DD-PBE0 run on interstitial hydrogen in low-density amorphous InGaZnO4 (5.53 g/cm³), 168-atom sample no. 4, Fermi level at the conduction band minimum, against ½H2 (remark: a learned potential made the glass; the activation energy is too high, to judge by measurements; corrected for the glass's own relaxation) finished: sum of the lowest formation energy and the long-range migration barrier, charge +1 = 0.77 eV